Computed values

- cubic diamond (C), substitutional Cu atom (CuC): DFT (r2SCAN) shortest Cu–C bond length, q = -1 1.75 angstrom, Cu off-site displacement, q = -1 0.08 angstrom